Simulation summary

hexagonal titanium (P63/mmc), unsupported (0001) film with a thickness of 5.1 nm, made, 22 atomic layers; DFT (r2SCAN) (remark: not checked against measurements; magnetic here, unlike the bulk, perhaps spuriously); excess energy with respect to bulk at 0 K 0.084 eV per atom; (E − E_bulk)/A at 0 K (A the nominal surface area) 1.98 J/m²
tetragonal Ru2Al3 (I4/mmm), free-standing wire, 0.77 nm across and running along [110],, 15 atoms per repeat, as Al9Ru6; RPBE on rescaled r2SCAN geometries (remark: not checked against measurements); excess energy with respect to bulk at 0 K 0.865 eV per atom; (E − E_bulk)/A at 0 K (A the nominal surface area) 1.93 J/m²
MoP (P-6m2), free-standing 1.91 nm diameter [2-1-10] nanowire, 64 atoms per repeat, as Mo32P32; RPBE on rescaled r2SCAN geometries (remark: not checked against measurements); excess energy with respect to bulk at 0 K 0.391 eV per atom; (E − E_bulk)/A at 0 K (A the nominal surface area) 2.05 J/m²
trigonal Pd2Al3 (P-3m1), unsupported (0001) film with a thickness of 1.03 nm, made, 10 atomic layers, both faces Al-terminated and cut 1.02 Å above the next Pd layer; PBEsol on rescaled r2SCAN geometries (remark: not checked against measurements); excess energy with respect to bulk at 0 K 0.305 eV per atom; (E − E_bulk)/A at 0 K (A the nominal surface area) 1.59 J/m²
orthorhombic titanium disilicide (Cmcm), free-standing wire, 1.23 nm across and running along [001],, 30 atoms per repeat, as Ti10Si20; PBEsol on rescaled r2SCAN geometries (remark: not checked against measurements); excess energy with respect to bulk at 0 K 0.602 eV per atom; (E − E_bulk)/A at 0 K (A the nominal surface area) 2.12 J/m²
Re (P63/mmc), free-standing 0.77 nm diameter [10-10] nanowire, 15 atoms per repeat; RPBE on rescaled r2SCAN geometries (remark: not checked against measurements); excess energy with respect to bulk at 0 K 1.518 eV per atom; (E − E_bulk)/A at 0 K (A the nominal surface area) 3.12 J/m²
tetragonal titanium trialuminide (I4/mmm), free-standing wire, 0.43 nm across and running along [001],, D022 structure, 8 atoms per repeat, as Al6Ti2; RPBE on rescaled r2SCAN geometries (remark: not checked against measurements; partly reconstructed from the ideal cut); excess energy with respect to bulk at 0 K 1.655 eV per atom; (E − E_bulk)/A at 0 K (A the nominal surface area) 1.78 J/m²
Cu2Al3 (P-3m1), free-standing 0.47 nm diameter [2-1-10] nanowire, 5 atoms per repeat, as Al3Cu2; RPBE on rescaled r2SCAN geometries (remark: not checked against measurements; run without spin, though it may be magnetic); excess energy with respect to bulk at 0 K 1.020 eV per atom; (E − E_bulk)/A at 0 K (A the nominal surface area) 1.29 J/m²